First-principles data

| crystal | symmetry | case | theory | remark | result |
|---|---|---|---|---|---|
| GeFe₂O₄ | No. 227 | - | PBEsol | - | magnetic moment 1.14 μB per atom |
| Ru₂Cu₃ | No. 166 | - | SevenNet-l3i5 (machine-learned potential) | - | formation energy 0.15 eV per atom |
| Mn₃InC | No. 221 | - | revPBE | doubtful | volume 12.5 Å³ per atom |
| TiS₂ | No. 164 | (0001) in-plane biaxial strain of +2.4%, no out-of-plane cell relaxation | LDA (VWN) | - | mean Fermi velocity 2.949 10⁵ m/s |
| SrAl2SnO6 | I-42m | - | r2SCAN | - | density 5.730 g/cm³; mean distance to the nearest neighbour 1.981 Å; lattice constant a 5.282 Å; lattice constant c 7.402 Å; mean distance from the Sn site to its 4 nearest neighbours 2.099 Å |
| ZrNiSi₂ | No. 31 | +1.6% equibiaxial strain in (001) | PBE | - | density of states within about 0.2 eV of the Fermi level 0.286 states/eV per atom; energy relative to the unstrained cell 6.287 meV/atom; mean in-plane stress, positive in tension 4.446 GPa |
| wurtzite MnN | - | - | AM05 | - | magnetic moment 0.61 μB per atom |
| CuAu-type LiBi | - | - | r2SCAN | - | volume 24.1 Å³ per atom |
| TiMoN2 | P-3m1 | - | PBE | - | magnetic moment 0.09 μB per atom |
| Sr2HfZrO6 | I4/m | -1% biaxial strain in the (110) plane | PBE | - | volume 13.9 Å³ per atom |
| LiAsO₂ | No. 166 | - | LDA | - | lowest optical phonon at the zone centre (negative if imaginary) -214.7 cm⁻¹ |
| GaAl2N2P | P21 | - | PBE | - | mean distance from the P site to its 4 nearest neighbours 2.351 Å |
| ordered Ta₀.₂₅Nb₀.₇₅As₀.₅P₀.₅ | No. 25 | (001) in-plane biaxial strain of -3.6%, no out-of-plane cell relaxation | r2SCAN | - | calculated band gap 0.00 eV |
| Co₂Ag | No. 140 | cell parameters taken from Co₂Cu | PBEsol | - | mean distance from the Ag site to its 10 nearest neighbours 2.397 Å |
| YLuSi2O7 | C2 | -0.8% biaxial strain in the (001) plane | vdW-DF2 | - | electron effective mass 0.51 electron masses |
| MgZn₅O₆ | No. 8 | +0.8% equibiaxial strain in (001) | rigid-ion Morse (force field) | - | volume 11.7 Å³ per atom |